When the band of the C-C stretch of CH bonded to two C and Ru (the lower in wavenumber of 2 such; one mode per cell) at the reacting site after the step O-H* + RuCpEt(CO)2 → O-Ru(C5H5)(CO)2* + C2H6 on Q³ α-cristobalite SiO₂(101) surface (4.9 SiOH nm⁻²) (1.6 nm² supercell) is calculated with r2SCAN+rVV10 (remark: the product may have lower forms), the average length of the stretching bonds is 1.426 Å and the longitudinal interatomic force constant (Cartesian IFC) of the bond is 28.0 eV/Å².